Calculations on K2RhCl5·H2O (space group Pnma) with r2SCAN+rVV10 yield a density of 2.85 g/cm³, an energy above competing phases of -9 meV/atom and a cohesive energy of 3.47 eV/atom. Calculations on AgAlSiTe4 (space group I-4) with r2SCAN+rVV10 yield a density of 5.26 g/cm³, an energy above competing phases of -7 meV/atom and a cohesive energy of 3.38 eV/atom. With r2SCAN+rVV10, we obtain for ScTi2AlC (space group P4/mbm) a density of 3.85 g/cm³, a cohesive energy of 5.75 eV/atom and a states at Fermi level of 0.657 per eV per atom. With r2SCAN meta-GGA, we obtain for simple cubic barium bismuthate a density of 7.85 g/cm³, an energy above competing phases of 27 meV/atom, a cohesive energy of 4.54 eV/atom and a states at Fermi level of 0.16 per eV per atom. In experiments on BaBiO3 (orthorhombic), the density is 7.88 g/cm³. Calculations on LiRh3 (space group Imm2) with r2SCAN meta-GGA yield a density of 9.91 g/cm³, an energy above competing phases of -35 meV/atom, a cohesive energy of 4.61 eV/atom and a states at Fermi level of 0.80 per eV per atom. Calculations on HfNbMo4 (space group F-43m) with r2SCAN meta-GGA yield a density of 10.35 g/cm³, an energy above competing phases of 83 meV/atom, a cohesive energy of 5.94 eV/atom and a states at Fermi level of 0.56 per eV per atom. With r2SCAN+rVV10, we obtain for PbNiF8 (space group R-3) a density of 6.10 g/cm³, an energy above competing phases of 49 meV/atom and a cohesive energy of 3.32 eV/atom. Calculations on LiAgGe2Cl6 (space group R3) with r2SCAN meta-GGA yield a density of 2.88 g/cm³, an energy above competing phases of 36 meV/atom and a cohesive energy of 3.06 eV/atom. With r2SCAN meta-GGA, we obtain for Ca2NiAs (space group Amm2) a density of 3.86 g/cm³, a cohesive energy of 3.63 eV/atom and a states at Fermi level of 0.587 per eV per atom. With r2SCAN+rVV10, we obtain for In3AlSe5S (space group P1) a density of 4.81 g/cm³, an energy above competing phases of 37 meV/atom and a cohesive energy of 3.59 eV/atom. With DFT (PBEsol), we obtain for Ca2BiH2 (space group I4/mmm) a density of 5.10 g/cm³ and a states at Fermi level of 0.13 per eV per atom. Calculations on strontium tellurite (space group P1) (spin-paired calculation) with r2SCAN meta-GGA yield a density of 5.03 g/cm³ and a cohesive energy of 4.58 eV/atom. In the lab, SrTeO3 (phase not stated) shows a density of 4.82 g/cm³. Calculations on Cs4SnSiP4 (space group C2) with r2SCAN+rVV10 yield a density of 3.90 g/cm³ and an energy above competing phases of 17 meV/atom. With r2SCAN+rVV10, we obtain for KTlTe2 (space group P6_3/mmc) a density of 5.32 g/cm³, an energy above competing phases of 59 meV/atom and a cohesive energy of 2.68 eV/atom. With r2SCAN+rVV10, we obtain for CsLiBrCl (space group P4/nmm) a density of 3.49 g/cm³, an energy above competing phases of 43 meV/atom and a cohesive energy of 3.35 eV/atom. Calculations on Ba2AuCdPb6 (space group Amm2) with r2SCAN meta-GGA yield a density of 9.25 g/cm³, an energy above competing phases of 32 meV/atom, a cohesive energy of 2.96 eV/atom and a states at Fermi level of 0.35 per eV per atom. Calculations on RhI2Cl (space group C2/m) with r2SCAN+rVV10 yield a density of 5.50 g/cm³, an energy above competing phases of 13 meV/atom and a cohesive energy of 3.05 eV/atom. Calculations on CaSnSiS4 (space group P2_1) with r2SCAN+rVV10 yield a density of 3.27 g/cm³, an energy above competing phases of 51 meV/atom and a cohesive energy of 4.41 eV/atom. With r2SCAN+rVV10, we obtain for RbLaS2 (space group R-3m) a density of 3.94 g/cm³, an energy above competing phases of -144 meV/atom and a cohesive energy of 4.98 eV/atom. With r2SCAN+rVV10, we obtain for LuYTe3 (space group R-3) a density of 6.27 g/cm³, an energy above competing phases of 47 meV/atom and a cohesive energy of 4.86 eV/atom. Calculations on scheelite-type LiBiF4 with r2SCAN+rVV10 yield a density of 6.31 g/cm³, an energy above competing phases of 11 meV/atom and a cohesive energy of 4.12 eV/atom. With r2SCAN meta-GGA, we obtain for Li12ScF15 (space group C2/m) a density of 2.79 g/cm³, an energy above competing phases of 14 meV/atom and a cohesive energy of 4.60 eV/atom. Calculations on Nb2VN5 (space group Cmcm) with r2SCAN meta-GGA yield a density of 5.28 g/cm³, an energy above competing phases of 174 meV/atom and a cohesive energy of 6.07 eV/atom. Calculations on Ga2Sb2Te5 (space group P-3m1) with r2SCAN+rVV10 yield a density of 5.90 g/cm³, an energy above competing phases of 14 meV/atom and a cohesive energy of 2.93 eV/atom.